First-principles data

We ran PET-OMat-S+D3(BJ) (machine-learned potential) on InAl2Se3 (space group C2/m, #12) (same cell size and shape as InAl2Te3) (remark: without LO-TO splitting) and found that its highest phonon wavenumber at q = 0 (without LO–TO splitting) is 371 cm^-1.
We ran r2SCAN on CoRuPd2Si2 (space group P-4m2, #115) (remark: doubtful: the result may have an error that comes from the set-up or the analysis) and found that its highest Gamma-point phonon wavenumber of the calculated cell is 412.9 cm^-1.
When purple plague (AuAl2) (space group Fm-3m) (+2.4% biaxial strain in the (001) plane) is calculated with SevenNet-l3i5 (machine-learned potential), the E_strain is 5.313 meV/atom and the mean biaxial stress (tension positive) is 1.941 GPa.
When double perovskite Ba2ScSbO6 (+2.25% equibiaxial strain in (001)) is calculated with PBEsol (remark: without LO-TO splitting), the highest phonon wavenumber at q = 0 (without LO–TO splitting) is 718 cm^-1.
When MgZn4SSe4 (space group I-4m2) (+2% uniaxial strain along [001]) is calculated with DD-r²SCANH, the calculated energy band gap is 3.2 eV.
We ran PBEsol+D3 on BaSr2Sb2 (space group P-3m1, #164) and found that its atomic volume is 38 Å3/atom.
We ran evGW@r²SCAN on ZnTlAlSe3Te (space group P1) and found that its calculated energy band gap is 1.7 eV.
We ran PBEsol on AlBAsSb (space group Pmm2, #25) and found that its atomic volume is 21 Å3/atom.